First-principles data

B3LYP-D4/C-PCM with 12 explicit outer waters predicts that the aqueous [VO₂Cl(H₂O)₃] complex (octahedrally coordinated, singlet spin state) has a mean bond length from V to Cl of 2.392 Å, a mean bond length from V to oxo of 1.617 Å, a mean bond length from V to water of 2.177 Å, a number of hydrogen bonds donated to the outer waters of 5 and a number of hydrogen bonds accepted from the outer waters of 4.